Computed values

formula; space group; case; theory; remark; result
AlIn2Te4; I-42m; -; r2SCAN-L; doubtful: it relaxed to a cell whose proportions differ from the given one's by over 8%; density of states within about 0.4 eV of the Fermi level 0.333 states/eV per atom
CdCu2GeSe2Te2; C2; Pb-on-Ge substitution (Pb_Ge), 1 out of 4; r2SCAN meta-GGA; -; "lattice constant a 13.08 Å; lattice constant b 6.013 Å; lattice constant c 6.008 Å; mean distance from the doped site to its 4 nearest neighbours 2.793 Å; change in volume per atom 2.291 %"
CoNi6Ge4; P3m1; neutral Ge interstitial, 33-atom cell; rev-vdW-DF2; doubtful: the average over energy may be far from the value at the Fermi level itself, and can even change the other way; density of states within about 0.4 eV of the Fermi level 0.540 states/eV per atom
GaInScN3; C2; neutral missing Ga atom (v_Ga) (site 1 of 2), cell size N_atoms = 36; HSE06 hybrid DFT; doubtful: the run may have ended in a false, metastable or unconverged electronic or spin state; "calculated widest gap near the Fermi level 2.963 eV; calculated gap between filled and empty levels 0.000 eV"
InYN2; Pmmm; -; SevenNet-l3i5 (machine-learned potential); -; elastic Debye temperature 470.4 K
Ti7ZrN8; Cmmm; O-on-N substitution (O_N) (site 1 of 3), 1 out of 16; r2SCAN meta-GGA; -; density of states within about 0.4 eV of the Fermi level 0.411 states/eV per atom
TiZrN2; P4mm; -; HSE06 hybrid DFT; -; density of states within about 0.4 eV of the Fermi level 0.315 states/eV per atom
BiRu2O6 (11-20); P-31m; 10.4 Å thick film; HSE06 hybrid DFT; -; density of states within about 0.2 eV of the Fermi level 0.300 states/eV per atom